Simulation summary

Formula  Symmetry  Case  Method  Remark  Result  experimental value
Pt₆MgCaO₈  Pm3̄, cubic  biaxially strained by +3% in the (110) plane  LAK  doubtful  density of states within about 0.4 eV of the Fermi energy 0.191 states/eV per atom  -
chalcopyrite MgSiN₂  -  -  PBE+D4  -  calculated electronic band gap 3.7 eV  MgSiN2 (Pna21): band gap 5.6 eV (X-ray emission and absorption)